Compound & Space group & System & Functional & Independent-particle refractive index n(λ → ∞) from the HSE06 band structure & HSE06 independent-particle birefringence in the long-wavelength limit \\
\hline
SrP & P-62m & wavelength: 589 & HSE06 with independent particles, at long wavelengths & 2.55 & 0.424 \\